DFT results

## a-SiO2 (4.1 OH/nm²), reaction [C2H5O]* + MoO2Cl2 → Cl* + [C2H5O]MoO2Cl at a full inhibitor layer of ethanol (bound by EtOH + OH* → C2H5O* + H2O; 3.4 per nm²), 1.45 nm² surface unit cell, gas-phase pressure of 10 Pa
transition-state theory on rev-vdW-DF2//r²SCAN+rVV10 results
remark: not checked against measurements; an unconfirmed saddle; one patch of a glass that a learned potential made; the slab has a lower form; with estimated vibrations
log10 of the net rate per site in s⁻¹, ignoring competing reactions (250 °C): -7.6
log10 of the net rate per site in s⁻¹, ignoring competing reactions (400 °C): -6.1
log10 of the net rate per site in s⁻¹, ignoring competing reactions (550 °C): -5.2